First-principles data

## aqueous cleavage of the P-O bond of [PH(O)2-OCH2CH3]⁻ by OH⁻, associative attack at 1 molar etchant, with 3 more water molecules included explicitly
LC-ωPBE-D3(BJ)/SMD//B3LYP-D4 results
remark: this method missed its lab check; in ωB97M-V/SMD it lies below a neighboring minimum, so is no barrier from that side; continuum solvation is poor at so high a charge
Gibbs energy of the first transition state relative to the separated reactants (P-O forms, 25 °C): 122.5 kJ/mol
Gibbs energy of the second transition state relative to the separated reactants (P-O breaks and H transfer, 25 °C): 121.8 kJ/mol

## water-induced splitting of the Si–N linkage of Si(NH2)F2-NH2 (a molecular model of silicon nitride) in aqueous media, associative route in pure H₂O, 3 explicit waters in addition to the reactants
LC-ωPBE-D3(BJ)/SMD//B3LYP-D4 results
remark: this method missed its lab check; in ωB97M-V/SMD it lies below a neighboring minimum, so is no barrier from that side
Gibbs energy of the first transition state relative to the separated reactants (Si-O forms, 25 °C): 33.6 kJ/mol
Gibbs energy of the second transition state relative to the separated reactants (H transfer, 25 °C): 32.0 kJ/mol
Gibbs energy of the third transition state relative to the separated reactants (2 H transfers, 25 °C): 28.9 kJ/mol

## the aqueous cleavage of the Si-Si bond of SiH(NH2)2-SiH3 (a cluster model of silicon-rich nitride) by HF2⁻, 3 further explicit waters, etchant at 1 mol/L, associative path
ωB97M-V/C-PCM//B3LYP-D4 results
remark: this method missed its lab check; in ωB97M-V/SMD it lies below a neighboring minimum, so is no barrier from that side
Gibbs energy of the first transition state relative to the separated reactants (Si-F forms, 25 °C): 48.3 kJ/mol

## aqueous Ga(OH)2(H2O)-NHGa(OH)2(H2O) + H2SO4 reaction (Ga–N cleavage, GaN cluster model), 3 more waters included explicitly, 1 mol dm⁻³ etchant with its components already associated, metal first takes up the new ligand
ωB97M-V/C-PCM//B3LYP-D4 results
remark: this method missed its lab check; the vibrations don't confirm a saddle; includes the metal's uptake of water; the metal may hold too few waters; forms with a further bridge, which can be much lower, were left out
Gibbs energy of the first transition state relative to the separated reactants (Ga-O forms and H transfer, 25 °C): -39.5 kJ/mol

## aqueous cleavage of the Si-O bond of SiH-O at a corner of the cage Si4O6, whose other corners bear H (a cluster model of hydrogen silsesquioxane) by H3PO4, associative attack at 1 molar etchant, with 3 more water molecules included explicitly
r²SCAN-D4/SMD//B3LYP-D4 results
remark: this method missed its lab check; in ωB97M-V/SMD it lies below a neighboring minimum, so is no barrier from that side
Gibbs energy of the first transition state relative to the separated reactants (Si-O forms, 25 °C): 31.0 kJ/mol

## aqueous SiH(GeH3)(SiH3)-GeH3 + HF reaction (Si–Ge cleavage, SiGe cluster model), associative attack at 1 molar etchant, with 3 more water molecules included explicitly
ωB97M-V/C-PCM//B3LYP-D4 results
remark: this method missed its lab check; in ωB97M-V/SMD it lies below a neighboring minimum, so is no barrier from that side
Gibbs energy of the first transition state relative to the separated reactants (Si-F forms and 2 H transfers, 25 °C): 93.7 kJ/mol
Gibbs energy of the third transition state relative to the separated reactants (H transfer, 25 °C): 103.3 kJ/mol

## the aqueous oxidation of the Ge-Ge bond of Ge(GeH3)2F-GeH3 (a cluster model of germanium) by H2O2, 3 further explicit waters, etchant at 1 mol/L, multistep oxidation
r²SCAN-D4/SMD//B3LYP-D4 results
remark: this method missed its lab check; in ωB97M-V/SMD it lies below a neighboring minimum, so is no barrier from that side
Gibbs energy of the first transition state relative to the separated reactants (Ge-O forms and 2 H transfers, 25 °C): 58.0 kJ/mol

## oxidation by aqueous H2O2 of the Si–Si bond in silicon modeled as a Si(OH)F2–SiH3 cluster, 3 extra explicit H2O, [etchant] = 1 M, multistep oxidation pathway
ωB97M-V/C-PCM//B3LYP-D4 results
remark: this method missed its lab check; in ωB97M-V/SMD it lies below a neighboring minimum, so is no barrier from that side
Gibbs energy of the first transition state relative to the separated reactants (Si-O forms and H transfer, 25 °C): 45.5 kJ/mol

## Si–Ge bond oxidation in SiH2(OH)-GeH3 (SiGe cluster model) by aqueous H2O2, 3 extra explicit H2O, [etchant] = 1 M, multistep oxidation pathway
PBE0-D3(BJ)/SMD//B3LYP-D4 results
remark: this method missed its lab check; in ωB97M-V/SMD it lies below a neighboring minimum, so is no barrier from that side
Gibbs energy of the first transition state relative to the separated reactants (Si-O forms and 2 H transfers, 25 °C): 69.4 kJ/mol
Gibbs energy of the second transition state relative to the separated reactants (2 H transfers, 25 °C): 69.8 kJ/mol

## In–P bond oxidation in InCl2(H2O)-PH2 (InP cluster model) by aqueous Br2, 3 extra explicit H2O, [etchant] = 1 M, multistep oxidation pathway
PBE0-D3(BJ)/SMD//B3LYP-D4 results
remark: this method missed its lab check; no saddle was found, so a constrained structure stands in for it; includes the metal's uptake of water; the metal may hold too few waters
Gibbs energy of the first transition state relative to the separated reactants (P-Br forms and Br-Br breaks, 25 °C): 21.9 kJ/mol

## Si-Ge bond oxidation in SiGe (modeled as a SiH(GeH3)(OH)-GeH3 cluster) by peracetic acid (PAA) in aqueous solution, 3 extra explicit H2O, [etchant] = 1 M, multistep oxidation pathway
r²SCAN-D4/SMD//B3LYP-D4 results
remark: this method missed its lab check; in ωB97M-V/SMD it lies below a neighboring minimum, so is no barrier from that side
Gibbs energy of the first transition state relative to the separated reactants (Si-O forms and 2 H transfers, 25 °C): 58.1 kJ/mol
Gibbs energy of the second transition state relative to the separated reactants (2 H transfers, 25 °C): 51.0 kJ/mol

## F⁻-assisted hydrolysis of the Si–N bond in the silicon nitride cluster model SiF3-N(SiH3)2 in aqueous solution, associative attack at 1 molar etchant, with 3 more water molecules included explicitly
PBE0-D3(BJ)/SMD//B3LYP-D4 results
remark: this method missed its lab check; no saddle was found, so a constrained structure stands in for it; in ωB97M-V/SMD it lies below a neighboring minimum, so is no barrier from that side
Gibbs energy of the first transition state relative to the separated reactants (Si-F forms, 25 °C): 29.7 kJ/mol

## the aqueous cleavage of the Ge-Sn bond of GeH3-SnH3 (a cluster model of GeSn) by water, 3 further explicit waters, in pure water, direct path with no adduct
DLPNO-CCSD(T)/CBS//B3LYP-D4 plus ωB97M-V/SMD solvation results
remark: this method missed its lab check; no saddle was found, so a constrained structure stands in for it; a structure keeps a stray imaginary mode
Gibbs energy of the first transition state relative to the separated reactants (Ge-O forms and Ge-Sn breaks, 25 °C): 149.1 kJ/mol

## the aqueous cleavage of the Ge-Si bond of GeH3-SiH3 (a cluster model of SiGe) by F⁻, 3 further explicit waters, etchant at 1 mol/L, direct path with no adduct
PBE0-D3(BJ)/SMD//B3LYP-D4 results
remark: this method missed its lab check; no saddle was found, so a constrained structure stands in for it; in ωB97M-V/SMD it lies below a neighboring minimum, so is no barrier from that side
Gibbs energy of the first transition state relative to the separated reactants (Ge-F forms and Ge-Si breaks, 25 °C): 157.4 kJ/mol
Gibbs energy of the second transition state relative to the separated reactants (Ge-O forms, 25 °C): 162.9 kJ/mol

## Ge–H bond oxidation by peracetic acid (PAA) in water for the GeH(SiH3)F-H cluster model of SiGe, 3 extra explicit H2O, [etchant] = 1 M, multistep oxidation pathway
r²SCAN-D4/SMD//B3LYP-D4 results
remark: this method missed its lab check; no saddle was found, so a constrained structure stands in for it
Gibbs energy of the first transition state relative to the separated reactants (Ge-O forms, 25 °C): 26.5 kJ/mol

## aqueous GeH2(SiH3)-SiH3 + NH3 reaction (Ge–Si cleavage, SiGe cluster model), 3 extra explicit H2O, [etchant] = 1 M, direct route, no adduct
ωB97M-V/C-PCM//B3LYP-D4 results
remark: this method missed its lab check; no saddle was found, so a constrained structure stands in for it
Gibbs energy of the first transition state relative to the separated reactants (Ge-N forms and Ge-Si breaks, 25 °C): 177.5 kJ/mol

## Ge-Ge bond-breaking attack of OH⁻(aq) on the GeH(GeH3)2-GeH3 cluster model of germanium, 3 extra explicit H2O, [etchant] = 1 M, direct route, no adduct
PBE0-D3(BJ)/SMD//B3LYP-D4 results
remark: this method missed its lab check; no saddle was found, so a constrained structure stands in for it; in ωB97M-V/SMD it lies below a neighboring minimum, so is no barrier from that side
Gibbs energy of the first transition state relative to the separated reactants (Ge-O forms and Ge-Ge breaks, 25 °C): 98.6 kJ/mol

## oxidative attack of HO2⁻ on the Si–Si bond of the Si(SiH3)3–SiH3 cluster model of Si in water, 3 extra explicit H2O, [etchant] = 1 M, multistep oxidation pathway
LC-ωPBE-D3(BJ)/SMD//B3LYP-D4 results
remark: this method missed its lab check
Gibbs energy of the first transition state relative to the separated reactants (Si-O forms, 25 °C): 39.3 kJ/mol
Gibbs energy of the first intermediate relative to the separated reactants (with the bond whole, 25 °C): 26.5 kJ/mol
Gibbs energy of the second transition state relative to the separated reactants (Si-Si breaks, 25 °C): 62.3 kJ/mol
Gibbs energy of the second intermediate relative to the separated reactants (with the bond broken and nothing in its place, 25 °C): 36.4 kJ/mol
Gibbs energy of the third transition state relative to the separated reactants (Si-O forms, O-O breaks and H transfer, 25 °C): 70.7 kJ/mol
Gibbs energy of the product complex relative to the separated reactants (25 °C): -460.4 kJ/mol

## Si-Ge bond oxidation by HO2⁻(aq) (Si(OSiH3)2(GeH3)-GeH3 cluster, model for SiGe under native oxide), 3 extra explicit H2O, [etchant] = 1 M, multistep oxidation pathway
r²SCAN-D4/SMD//B3LYP-D4 results
remark: this method missed its lab check; no saddle was found, so a constrained structure stands in for it
Gibbs energy of the first transition state relative to the separated reactants (Si-O forms, 25 °C): 32.7 kJ/mol

## the aqueous cleavage of the Si-O bond of SiF3-OSi(OH)F2 (a cluster model of SiO2) by H3PO4, 3 further explicit waters, etchant at 1 mol/L, associative path
ωB97M-V/SMD//B3LYP-D4 results
remark: this method missed its lab check; the vibrations don't confirm a saddle
Gibbs energy of the first transition state relative to the separated reactants (Si-O forms and H transfer, 25 °C): 29.7 kJ/mol

## aqueous cleavage of the Si-O bond of Si(OH)3-OH by water (helped by H3PO4), associative attack at 1 molar etchant, with 3 more water molecules included explicitly
LC-ωPBE-D3(BJ)/SMD//B3LYP-D4 results
remark: this method missed its lab check; in ωB97M-V/SMD it lies below a neighboring minimum, so is no barrier from that side
Gibbs energy of the first transition state relative to the separated reactants (Si-O forms and 2 H transfers, 25 °C): 75.2 kJ/mol
Gibbs energy of the second transition state relative to the separated reactants (H transfer, 25 °C): 72.9 kJ/mol
Gibbs energy of the third transition state relative to the separated reactants (Si-O breaks, 25 °C): 69.2 kJ/mol

## Si–Ge bond oxidation in SiH(GeH3)(OH)-GeH3 (SiGe cluster model) by aqueous H2O2, 3 extra explicit H2O, [etchant] = 1 M, multistep oxidation pathway
ωB97M-V/C-PCM//B3LYP-D4 results
remark: this method missed its lab check; in ωB97M-V/SMD it lies below a neighboring minimum, so is no barrier from that side
Gibbs energy of the first transition state relative to the separated reactants (Si-O forms and H transfer, 25 °C): 74.1 kJ/mol
Gibbs energy of the second transition state relative to the separated reactants (H transfer, 25 °C): 73.0 kJ/mol

## wet-chemical oxidation by aqueous HO2⁻ of the Si-H bond in SiHF2-H, 3 extra explicit H2O, [etchant] = 1 M, multistep oxidation pathway
ωB97M-V/C-PCM//B3LYP-D4 results
remark: this method missed its lab check; no saddle was found, so a constrained structure stands in for it
Gibbs energy of the first transition state relative to the separated reactants (Si-O forms and H transfer, 25 °C): 22.5 kJ/mol

## Si-O bond breaking by HF(aq) plus H3O⁺(aq) in SiO2 modeled as a SiF3-OSiF3 cluster, 3 additional explicit water molecules, 1 M preassociated etchant, associative pathway
ωB97M-V/C-PCM//B3LYP-D4 results
remark: this method missed its lab check; in ωB97M-V/SMD it lies below a neighboring minimum, so is no barrier from that side
Gibbs energy of the first transition state relative to the separated reactants (Si-F forms and H transfer, 25 °C): 42.7 kJ/mol
Gibbs energy of the fourth transition state relative to the separated reactants (Si-O breaks, 25 °C): 45.9 kJ/mol

## oxidation by aqueous HO2⁻ of the Si–H bond in silicon modeled as a Si(SiH3)2F–H cluster, 3 extra explicit H2O, [etchant] = 1 M, multistep oxidation pathway
LC-ωPBE-D3(BJ)/SMD//B3LYP-D4 results
remark: this method missed its lab check; no saddle was found, so a constrained structure stands in for it
Gibbs energy of the first transition state relative to the separated reactants (Si-O forms, 25 °C): 17.9 kJ/mol

## the aqueous oxidation of the Si-Ge bond of Si(OH)3-GeH3 (a cluster model of SiGe) by H2O2, 3 further explicit waters, etchant at 1 mol/L, multistep oxidation
PBE0-D3(BJ)/SMD//B3LYP-D4 results
remark: this method missed its lab check; in ωB97M-V/SMD it lies below a neighboring minimum, so is no barrier from that side
Gibbs energy of the first transition state relative to the separated reactants (Si-O forms and H transfer, 25 °C): 67.0 kJ/mol

## reaction of H2O2 with Zr(OH)2F–OZr(OH)3 (model compound for ZrO2) in water that cleaves the Zr–O linkage but not the reagent's O–O bond, 3 additional explicit waters, etchant concentration 1 mol/L, via initial coordination of the entering group to the metal
ωB97M-V/C-PCM//B3LYP-D4 results
remark: this method missed its lab check; no saddle was found, so a constrained structure stands in for it; includes the metal's uptake of water; the metal may hold too few waters; forms with a further bridge, which can be much lower, were left out
Gibbs energy of the first transition state relative to the separated reactants (Zr-O forms, 25 °C): -47.3 kJ/mol

## aqueous reaction HfF3-OSi(OH)3 + H3PO4 (Hf–O cleavage, Hf silicate cluster model), 3 additional explicit waters, etchant concentration 1 mol/L, via initial coordination of the entering group to the metal
r²SCAN-D4/SMD//B3LYP-D4 results
remark: this method missed its lab check; no saddle was found, so a constrained structure stands in for it; includes the metal's uptake of water; the metal may hold too few waters; forms with a further bridge, which can be much lower, were left out
Gibbs energy of the first transition state relative to the separated reactants (Hf-O forms, 25 °C): -34.8 kJ/mol
Gibbs energy of the fourth transition state relative to the separated reactants (Hf-O breaks, 25 °C): -43.9 kJ/mol

## aqueous cleavage of the Si-N bond of Si(NHSiH3)2F-NHSiH3 (a cluster model of silicon nitride) by H2O2 (keeping its O-O bond), associative attack at 1 molar etchant, with 3 more water molecules included explicitly
ωB97M-V/C-PCM//B3LYP-D4 results
remark: this method missed its lab check; in ωB97M-V/SMD it lies below a neighboring minimum, so is no barrier from that side
Gibbs energy of the first transition state relative to the separated reactants (Si-O forms and H transfer, 25 °C): 65.7 kJ/mol
Gibbs energy of the second transition state relative to the separated reactants (H transfer, 25 °C): 68.6 kJ/mol

## Si–H bond-breaking reaction of SiF3-H with HF in water, associative attack at 1 molar etchant, with 3 more water molecules included explicitly
ωB97M-V/SMD//B3LYP-D4 results
remark: this method missed its lab check; in ωB97M-V/SMD it lies below a neighboring minimum, so is no barrier from that side
Gibbs energy of the first transition state relative to the separated reactants (Si-F forms and 2 H transfers, 25 °C): 26.1 kJ/mol

## In–As bond oxidation in In(OH)2(H2O)-AsH2 (InAs cluster model) by aqueous Br2, 3 extra explicit H2O, [etchant] = 1 M, multistep oxidation pathway
ωB97M-V/SMD//B3LYP-D4 results
remark: this method missed its lab check; no saddle was found, so a constrained structure stands in for it; in ωB97M-V/SMD it lies below a neighboring minimum, so is no barrier from that side; includes the metal's uptake of water; the metal may hold too few waters
Gibbs energy of the first transition state relative to the separated reactants (As-Br forms and Br-Br breaks, 25 °C): 12.1 kJ/mol
Gibbs energy of the second transition state relative to the separated reactants (As-Br forms and In-As breaks, 25 °C): -175.5 kJ/mol

## H3PO4-assisted hydrolysis of the Si–N bond in the silicon nitride cluster model Si(NHSiH3)2F-NHSiH3 in aqueous solution, associative attack at 1 molar etchant, with 3 more water molecules included explicitly
ωB97M-V/C-PCM//B3LYP-D4 results
remark: this method missed its lab check; the vibrations don't confirm a saddle
Gibbs energy of the first transition state relative to the separated reactants (Si-O forms, 25 °C): 47.0 kJ/mol